DFT results

We ran PBEsol ΔSCF on r²SCAN+rVV10 geometries on a surface Cu atom (bonded to 9 Cu, and to B of the adsorbate; level with the adsorbate-free surface's top heavy atom; one of 2 alike) beside the adsorbed product of the step BCl3 → BCl2* + Cl* on bare Cu(111) (coverage 1.14 per nm²) (remark: its lab check passed, but had no case like this; the product may have lower forms) and found that its Cu 2p3/2 binding energy (referenced to the Fermi level, calibrated to one measured line) is 932.95 eV and its Cu 2p3/2 binding energy shift relative to the substrate peak is 0.14 eV.